V_Ta migration along the (10$\bar{1}$1) twin boundary of WC-structure TaN; PBEsol (remark: not checked against measurements); segregation energy referenced to the identical defect in bulk TaN (negative values favor segregation) -1.03 eV
amorphous In-Ga-Zn oxide (In:Ga:Zn = 1:1:4), Zn atom (bonded to 4 O; 2.90 Å from the defect) at an O vacancy with one H 2.9 Å away (charge -1; as H on metal; the missing O was bonded to 4 Zn; the metals nearest to the vacant site are Zn at 1.1 Å, Zn at 1.6 Å, Zn at 2.2 Å, Zn at 3.2 Å and Zn at 3.3 Å); r2SCAN (remark: not checked against measurements; a learned potential made the glass; metals trap two of the electrons, and in HSE06 such forms are almost never as stable as charge +1; includes a lasting rearrangement of the glass; without the cell's charged background, about 0.2 eV higher per unit of positive charge; with the core hole its sign may differ); initial-state contribution to the Zn 1s binding energy shift from the average over Zn atoms in the defect-free film 0.10 eV; initial-state Zn 1s core-level binding energy shift relative to the same atom in the defect-free structure -0.17 eV
CHNH(ads) → CH(ads) + NH(ads) on Al-terminated ZrAl3-type ZrAl$_{3}$(110); harmonic transition-state theory on optB88-vdW//rev-vdW-DF2 (remark: the same calculation in rev-vdW-DF2 missed its lab check on barriers); log10 of the forward rate constant in s⁻¹ at 200 °C 6.4; log10 of the forward rate constant in s⁻¹ at 300 °C 7.7; log10 of the forward rate constant in s⁻¹ at 400 °C 8.5; log10 of the reverse rate constant in s⁻¹ at 300 °C, per site at unit coverages -3.0
(101) surface of α-cristobalite SiO$_{2}$ with a single-silanol density of 4.9 nm⁻², Si atom (in C4H12NO3Si; bonded to 2 H and N, and to O of the surface) of the adsorbed product of the step O-SiH2(NEt2)* + O3 → O-SiH2(NEtCHMe-OOOH)* (earlier: SiH2(NEt2)2 binds at O-H and loses NEt2 as HNEt2), coverage 0.61 per nm²; PBEsol ΔSCF on r2SCAN+rVV10 geometries (remark: its lab check passed, but had no case like this; the product may have lower forms); Si 2p3/2 binding energy (referenced to the vacuum level of the adsorbate-free surface, calibrated to one measured line) 107.14 eV; Si 2p3/2 chemical shift referenced to the substrate's own Si 2p3/2 line -1.27 eV